DFT results

RPBE//rev-vdW-DF2 run on Si₂H₆(a) → SiH₃SiH₂(a) + H(a) on Si-terminated Mo₃Si(110) predosed to a coverage of 7.4 Br atoms/nm², 1.35 nm² cell (remark: the layer rearranges into a higher form than its reference, and a lower one may exist; an adsorbed state may be short-lived) finished: Ea,rev (from separately adsorbed products) = 0.73 eV
r2SCAN+rVV10//rev-vdW-DF2 run on Si₂H₆* + Cl* → SiH₃SiH₂* + HCl* on Co/Si-terminated CoSi(100) with 8.5 Cl/nm² precoverage, 1.17 nm² cell (remark: the same calculation in rev-vdW-DF2 missed its lab check on clean surfaces' barriers; the surface itself rearranges; the layer rearranges into a higher form than its reference, and a lower one may exist; the slab's lower magnetic state isn't used) finished: Ea,rev (from separately adsorbed products) = 1.56 eV
r2SCAN+rVV10//rev-vdW-DF2 run on reaction Si3H8* → SiH3SiH2* + SiH3* on Ru/Si-terminated CsCl-type RuSi(110) precovered with 2.1 tmm per nm², 0.97 nm² cell, tmm: trimethylenemethane (remark: the same calculation in rev-vdW-DF2 missed its lab check on clean surfaces' barriers; a bond is so stretched that an adsorbate may be little more than its pieces; the barrier may be far too high, as the path may not begin at the reactant's lowest pose; the layer rearranges into a higher form than its reference, and a lower one may exist) finished: Ea,rev (from separately adsorbed products) = 2.71 eV
r2SCAN+rVV10//rev-vdW-DF2 run on the reaction H2O2* → OOH* + H* on Rh(111) precovered with 11.9 O per nm², 1.01 nm² cell (remark: the same calculation in rev-vdW-DF2 missed its lab check on clean surfaces' barriers; the layer rearranges into a higher form than its reference, and a lower one may exist; an adsorbed state may be short-lived; the slab's lower magnetic state isn't used) finished: Ea,rev (from separately adsorbed products) = 0.25 eV
RPBE//rev-vdW-DF2 run on the reaction CH3OH* → CH3* + OH* on Ir(111) precovered with 1.9 acac per nm², 1.61 nm² cell, acac: acetylacetonate (remark: the barrier may be too high, as the path starts above the reactants' lowest state; only an estimate, as no saddle converged) finished: Ea,rev (from separately adsorbed products) = 2.35 eV, ETS relative to the gas-phase reactant = 2.25 eV
optB88-vdW//rev-vdW-DF2 run on reaction SiH4* + Cl* → SiH3* + HCl* on Ni-terminated δ-Ni2Si(100) (axes b < a < c) precovered with 5.7 Cl per nm², 1.05 nm² cell (remark: the same calculation in rev-vdW-DF2 missed its lab check on clean surfaces' barriers; an adsorbed state may be short-lived; the barrier may be too high, as the path starts above the reactants' lowest state) finished: Ea,rev (from separately adsorbed products) = 1.26 eV
RPBE//rev-vdW-DF2 run on dissociation of adsorbed Si₃H₈ into adsorbed SiH₃SiH₂ and SiH₃ on the Si-terminated (112) surface of tetragonal WSi₂ carrying 14.5 Si adatoms per nm², 1.24 nm² cell (remark: an adsorbed state may be short-lived; the surface itself rearranges; the layer rearranges into a lower form than its reference; the search may have missed a lower arrangement of the layer) finished: Ea,rev (from separately adsorbed products) = 2.59 eV
rev-vdW-DF2 run on the reaction Si2H6* → 2 SiH3* on Si-terminated IrSi(011) (axes b < a < c) precovered with 4.4 PF3 per nm², 1.57 nm² cell (remark: this method missed its lab check on clean surfaces' barriers; an adsorbed state may be short-lived; only an estimate, as no saddle converged; further bonds break past the saddle) finished: Ea,rev (from separately adsorbed products) = 2.20 eV
optB88-vdW//rev-vdW-DF2 run on the reaction SiH2Cl2* → SiH2Cl* + Cl* on Ni/Si-terminated NiSi(111) precovered with 8.6 CO per nm², 1.16 nm² cell (remark: the same calculation in rev-vdW-DF2 missed its lab check on clean surfaces' barriers; the surface itself rearranges; the layer rearranges into a higher form than its reference, and a lower one may exist; the barrier may be too high, as the path starts above the reactants' lowest state) finished: Ea,rev (from separately adsorbed products) = 3.45 eV
RPBE//rev-vdW-DF2 run on the reaction CH3OH* → CH3O* + H* on Ru(0001) precovered with 2.5 acac per nm², 1.59 nm² cell, acac: acetylacetonate finished: Ea,rev (from separately adsorbed products) = 1.96 eV